First-principles data

Task: estimate the HSE06 hybrid DFT result for Mg on Si's site next to interstitial F in 4H-SiC (P63mc) (on the hexagonal site of Si, net spin 0 μB at charge -1 and 1 μB at charge -2, in a metastable form at charge -1) (remark: a lower electronic state was found; one charge is never the lowest (negative U); such values missed their lab check).
Answer: energy released on relaxing charge state -1 from the equilibrium geometry of charge state -2 to its own 1.68 eV

Task: estimate the r2SCAN on HSE06 geometries result for Al on Ga's site next to Mg on Ga's site in wurtzite GaN (P63mc) (charge 0, spin 1/2, about C1 symmetry, nucleus: Ga with 4 N at 1.91 to 1.96 Å, 1.91 Å from the atom with the most spin, the higher in isotropic coupling's size of 2 such) (remark: may not be the lowest state of this charge; not fully relaxed; the cell is far too small for this state; the isotropic part lacks core polarization; in a test radical the isotropic part was over 25% off the all-electron value).
Answer: Fermi contact term for ⁶⁹Ga -27.0 MHz and axial hyperfine coupling constant b of ⁶⁹Ga (with A∥ = a + 2b) 0.70 MHz

Task: estimate the r2SCAN molecular dynamics result for one impact of a neutral 25 eV Ar atom on α-quartz SiO2(0001) with 9.7 geminal silanols per nm², after adding 5.6 HF per nm² (incident along the normal, aimed at a point 0.1 Å from the highest Si atom, on a line that passes 0.63 Å from O 3.1 Å above the top and 0.63 Å from H 2.6 Å above the top, slab at 0 K) (remark: the total energy wasn't well conserved; one trajectory, not a mean).
Answer: largest kinetic energy acquired by a recoiling Si atom of the target 1.33 eV, largest kinetic energy acquired by a recoiling O atom of the target 11.08 eV, largest kinetic energy acquired by a recoiling H atom of the target 0.84 eV and largest kinetic energy acquired by a recoiling F atom of the target 5.98 eV

Q: What does HSE06 at r2SCAN's lattice give for substitutional N on the O site in cubic Y2O3 (Ia-3) (charge +2, C1 symmetry)?
A: The N–O bond length at the defect is 1.373 Å.

Q: What does rev-vdW-DF2 give for the reaction Ti(CH3)2Cp2* → Ti(CH3)Cp2* + CH3* on Si-terminated C54-TiSi2(111) precovered with 8.8 Cl per nm² (1.82 nm² cell) (remark: this method missed its lab check on clean surfaces' barriers; the barrier may be far too high, as the path may not begin at the reactant's lowest pose; the surface itself rearranges; counts from the reactant's rearranged layer; the top may be too high, as its layer is in a higher form than the reactant's; may include a further rebuilding of the surface; any barrier to entering the layer is left out; no saddle, and the path may rise further)?
A: The apparent barrier along the proposed path, referenced to the gas-phase reactant is -0.18 eV.

Q: What does transition-state theory with Eckart tunneling on CCSD(T)//ωB97X-D3(BJ) give for the gas-phase protolysis SiH3N(CH3)2 + (CH3)2NNH2 → SiH2(N(CH3)2)(NHN(CH3)2) + H2 (remark: the same calculation in ωB97M-V missed its lab check on rates)?
A: The log₁₀ of the second-order rate constant (cm³ molecule⁻¹ s⁻¹) in the infinite-pressure limit at 100 °C is -36.2, the log₁₀ of the second-order rate constant (cm³ molecule⁻¹ s⁻¹) in the infinite-pressure limit at 200 °C is -32.1, the log₁₀ of the second-order rate constant (cm³ molecule⁻¹ s⁻¹) in the infinite-pressure limit at 300 °C is -29.4 and the log₁₀ of the second-order rate constant (cm³ molecule⁻¹ s⁻¹) in the infinite-pressure limit at 400 °C is -27.4.

Task: estimate the r2SCAN+rVV10 result for the etch step Br2(g) → Br (on 1 O) + Br (on 2 In) (Br2 breaking its Br-Br bond) on pristine bixbyite In2O3(111) (1.78 nm² cell).
Answer: zero-point contribution to the activation barrier measured from the adsorbed reactant -0.01 eV, ZPE correction to E_TS (referenced to the separated reactants) 0.00 eV, zero-point contribution to the adsorption energy of the reactant 0.02 eV and zero-point term in the energy of reaction, referenced to the separated reactants 0.01 eV

Task: estimate the PBEsol ΔSCF on r2SCAN+rVV10 geometries result for a Ti atom (bonded to 4 O) of intact adsorbed Ti(OiPr)4 on bare Ir(111) (coverage 0.63 per nm²) (remark: not checked against measurements; less sure for a transition metal in a compound).
Answer: core-level Ti 2p3/2 binding-energy shift (relative to Ti bonded to 4 O in gaseous Ti(OiPr)4, after adding the adsorbate-free surface's work function) -0.37 eV

Q: What does r2SCAN-D4//rev-vdW-DF2 give for solid C15H30N3S6Sb (SMILES CCN(CC)C(=S)[S][Sb]([S]C(=S)N(CC)CC)[S]C(=S)N(CC)CC) (molecular crystal, space group P21/c, 4 formula units per primitive cell, an ordered model of a disordered crystal) (remark: the same calculation in rev-vdW-DF2 missed its lab check on differences between like compounds; melting and decomposition are ignored; a very soft mode may overstate the entropy and pressure)?
A: The common logarithm of the equilibrium vapor pressure in Pa at 25 °C is -10.4, the common logarithm of the equilibrium vapor pressure in Pa at 275 °C is 3.4, the common logarithm of the equilibrium vapor pressure in Pa at 325 °C is 4.8, the common logarithm of the equilibrium vapor pressure in Pa at 375 °C is 5.9 and the T_sub at a vapor pressure of 1 Torr is 507 K.

Task: estimate the r2SCAN+rVV10//rev-vdW-DF2 result for H2 adsorbed on Ru(0001) precovered with 1.9 hfac per nm² (1.59 nm² cell, hfac: hexafluoroacetylacetonate) (remark: the same calculation in rev-vdW-DF2 missed its lab check on clean surfaces).
Answer: adsorption energy E_ads (negative = bound) -0.74 eV

Task: estimate the PBEsol on r2SCAN geometries result for the recoil ejection of O from the surface of initially bare cubic TaN(100), then modified (N replaced by O: 2.6 per nm²) (kick along the outward normal to the O atom, which has 1 O-Ta bond to the surface and is outermost, 0.77 nm² cell at 0 K) (remark: not checked against measurements).
Answer: frozen-geometry removal energy E_rem of neutral O 9.19 eV

Task: estimate the r2SCAN meta-GGA result for a Ga atom (bonded to 4 O; 2.62 Å from the defect) at interstitial H (charge -1; as H on metal; nearest metals Ga at 1.5 Å, Ga at 2.4 Å, Ga at 2.6 Å, Ga at 3.0 Å and Ga at 3.1 Å) in amorphous oxide of Ga and Zn in the atomic ratio 5:1 (remark: such values missed their lab check; a learned potential made the glass; usually not the lowest form at this charge).
Answer: ⁷¹Ga QCC (C_Q) 10.8 MHz and quadrupolar asymmetry parameter η_Q 0.36

Q: What does r2SCAN on HSE06 geometries give for the Hf–vacancy complex (Hf_Al–V_N) in wurtzite AlN (charge -1, spin 1/2, about C1 symmetry, nucleus: Al with 4 N at 1.87 to 1.90 Å, 5.28 Å from the atom with the most spin)?
A: The e²qQ/h of ²⁷Al is 2.13 MHz and the Voronoi atomic spin population ρ is 0.011 electrons.

Task: estimate the r2SCAN+rVV10 on rescaled rev-vdW-DF2 geometries result for N diffusion into the Si-terminated NbSi2(10-12) surface (the most weakly bound atom of an adsorbed layer of 9.8 N atoms/nm² (10 per cell), with the others left on the surface, from its most stable site up to 2.15 Å deep to that 2.15 to 4.3 Å deep) (remark: not checked against measurements; the layer reconstructs the surface, and other reconstructions may be lower).
Answer: overall activation energy (no ZPE) 2.01 eV

Q: What does PBEsol on HSE06 geometries give for the Si–vacancy complex (Si_B–V_N) in h-BN (at the measured lattice, charge -1, spin 1/2, about C2 symmetry, nucleus: B with 3 N at 1.42 to 1.44 Å, 2.68 Å from the atom with the most spin, mean of 2 alike)?
A: The isotropic hyperfine parameter a for ¹¹B is 1.79 MHz, the A_dip(¹¹B) (A∥ = A_iso + 2A_dip) is 1.11 MHz, the boron-11 quadrupole coupling constant (QCC) is 3.46 MHz and the Voronoi atomic spin population ρ is 0.016 electrons.

Task: estimate the HSE06 hybrid DFT result for tetragonal P42/nmc ZrO2 with Ca and Nb substituting 6.25% and 12.5% of the cations, respectively (stress-free, one quasi-random Zr26Nb4Ca2O64 cell) (remark: not checked against measurements; the tetragonal cell is distorted, and is tetragonal only on average).
Answer: shortest pseudocubic lattice parameter 5.080 Å, length of the middle pseudocubic axis 5.101 Å and longest pseudocubic lattice constant 5.306 Å

Q: What does HSE06 hybrid DFT give for the Sn–vacancy complex (Sn_Ga–V_Ga) in ZB GaAs (charge -1, spin 1/2, about C1 symmetry, nucleus: As with 4 Ga at 2.45 to 2.48 Å, 4.09 Å from the atom with the most spin) (remark: probably depends on the cell's size; sensitive to the k-mesh; the isotropic part lacks core polarization; in a test radical the isotropic part was over 25% off the all-electron value)?
A: The arsenic-75 hyperfine tensor eigenvalue with the smallest absolute value is -0.12 MHz, the ⁷⁵As hyperfine principal component A_2 (ordered by magnitude) is -0.98 MHz and the ⁷⁵As hyperfine principal component A_zz (largest in magnitude) is 54.4 MHz.

Task: estimate the r2SCAN with HSE06 band edges result for a N interstitial in orthorhombic ZrPbO3 (remark: a lower state may be missing; an unsure finite-size correction; the host's gap is unsure; the carriers probably lie mostly on the host's atoms).
Answer: transition level ε(+3/+5) measured from the VBM 0.58 eV and transition level ε(+3/+5) measured down from the CBM 3.27 eV

Q: What does HISS give for the Be–vacancy complex (Be_Ga–V_O) in monoclinic Ga2O3 (on the Ga site with 6 O neighbours at a mean 2.00 Å and the O site with 3 Ga neighbours at a mean 1.87 Å, net spin 1 μB at charge 0 and 0 μB at charge -1, in a metastable form at charge 0) (remark: one charge is never the lowest (negative U))?
A: The ΔQ (0/-1) is 3.32 amu^½ Å and the largest atomic displacement between the 0 and -1 charge states is 0.25 Å.

Task: estimate the r2SCAN meta-GGA result for the Ti–H complex (Ti_Si–H_i) in beta-Si3N4 (in its lowest form at each charge) (remark: not checked against measurements).
Answer: minimum eigenvalue of the elastic dipole tensor P(q = +1), electron chemical potential at the VBM (positive for a defect that expands the host) 11.4 eV, elastic dipole tensor, middle principal component, q = +1, E_F at VBM, positive if the defect expands the lattice 14.7 eV and largest elastic dipole eigenvalue at charge +1, Fermi energy at the valence-band maximum (positive if the lattice expands) 16.5 eV

Task: estimate the LAK on r2SCAN geometries result for an O atom (bonded to 1 In and 2 Ga at 1.94 to 2.19 Å) in amorphous oxide of In and Ga in the atomic ratio 1:2 (defect-free, quenched sample 3) (remark: such values missed their lab check; a learned potential made the glass).
Answer: nuclear quadrupole coupling constant C_Q of ¹⁷O 2.85 MHz

Task: estimate the r2SCAN+rVV10 result for the band of the bend of OH bonded to Si (mixed with the Si-O stretch of OH bonded to Si; motion of the slab's own bonds; one mode per cell) at the reacting site before the step O-H* + SiMe3(NMe2) → O-SiMe3* + HNMe2 on Si0.5Ge0.5(100), with OH on each dimer's Si and H on its Ge, on alternate sides of the row (1.2 nm² cell) (remark: not checked against measurements; one random arrangement of the alloy).
Answer: I_IR per cell (E ⊥ surface) 7.8 km/mol

Q: What does r2SCAN meta-GGA give for an O atom (bonded to 3 Ga; 2.96 Å from the defect) at interstitial H (charge -1; as a hydroxyl; nearest metals Ga at 2.4 Å, Ga at 2.4 Å, Ga at 2.6 Å, Ga at 2.9 Å and Ga at 3.0 Å) in amorphous oxide of Ga and Zn in the atomic ratio 2:1 (remark: not checked against measurements; a learned potential made the glass; metals trap two of the electrons; includes a lasting rearrangement of the glass; without the cell's charged background, about 0.2 eV higher per unit of positive charge; with the core hole its sign may differ)?
A: The initial-state O 1s core-level binding energy shift relative to the O average in the defect-free film is -0.37 eV and the change in the atom's initial-state O 1s binding energy on introducing the defect is -1.03 eV.

Task: estimate the r2SCAN with semicore states result for an O atom (bonded to 2 In, 1 Ga and 1 Zn at 1.97 to 2.35 Å) in a-In–Ga–Zn–O with cation ratio In:Ga:Zn = 3:1:1 (defect-free, quenched sample 6) (remark: such values missed their lab check; a learned potential made the glass).
Answer: nuclear quadrupole coupling constant C_Q of ¹⁷O -4.16 MHz